First-principles data

| compound | space group | case | theory | remark | result |
|---|---|---|---|---|---|
| the aqueous cleavage of the Al-O bond of AlF2(H2O)-OAl(OH)2(H2O) (a cluster model of Al2O3) by H2O2 (keeping its O-O bond) | - | 3 further explicit waters, etchant at 1 mol/L, a path on which the metal first binds the new group | ωB97M-V/C-PCM//B3LYP-D4 | this method missed its lab check; includes the metal's uptake of water; the metal may hold too few waters; forms with a further bridge, which can be much lower, were left out | ΔG$_{RC}$ relative to isolated reactants (T = 25 °C) -44.1 kJ/mol; relative free energy ΔG of IM1 at 25 °C (bond still intact, new ligand other than water at the metal centre, separated reactants taken as zero) -45.2 kJ/mol; free energy of the second transition state (2 hydrogen transfers) with respect to the isolated reactants at 25 °C -13.1 kJ/mol; ΔG(IM2) relative to isolated reactants (bond unbroken, new metal-bound group other than H₂O, T = 25 °C) -32.0 kJ/mol; ΔG‡ for Al-O bond cleavage via TS3 measured from the separated reactants at 25 °C 12.7 kJ/mol |
| CdTe | No. 216 | fully relaxed (111)[$\bar{1}$$\bar{1}$2] shear deformation | DFT (r2SCAN) | - | E$_{strain}$ at shear strain γ = 1.4% 0.2 meV per atom; E$_{strain}$ at shear strain γ = 3.5% 1.5 meV per atom; E$_{strain}$ at shear strain γ = 7% 6.1 meV per atom; E$_{strain}$ at shear strain γ = 10.5% 14.1 meV per atom; E$_{strain}$ at shear strain γ = 14% 25.8 meV per atom; E$_{strain}$ at shear strain γ = 17.5% 41.5 meV per atom |
| OH-terminated amorphous InGaZnO$_{4}$ (6.9 OH nm⁻²) | - | band of the bend of OH bonded to Ga (one mode per cell) at the reacting site before the step O-SiH2(NHtBu)* + H2O → O-SiH2(OH)* + tBuNH2 (earlier: SiH2(NHtBu)2 binds at O-H and loses NHtBu as tBuNH2), cell covering 1.2 square nanometres | DFT-PBEsol | such values missed their lab check in r2SCAN+rVV10; one small patch, and a learned potential made the glass | ω$_{harm}$ 843 cm-1 |
| α-CaF$_{2}$ | - | vacant Ca site, total spin moment of 1 μB in the +1 charge state and 0 μB in the 0 charge state | DD-r2SCAN | one vibration describes it poorly; such values missed their lab check | mean number of phonons emitted (Huang–Rhys factor) on relaxing in charge state +1 from the charge 0 geometry 71; effective phonon energy at charge +1, +1/0 configuration coordinate 33 meV; mean number of phonons emitted (Huang–Rhys factor) on relaxing in charge state 0 from the charge +1 geometry 120; effective phonon energy at charge 0, +1/0 configuration coordinate 32 meV; 0 K emission peak width (FWHM) for capture of a CBM electron by the +1 charge state 0.90 eV |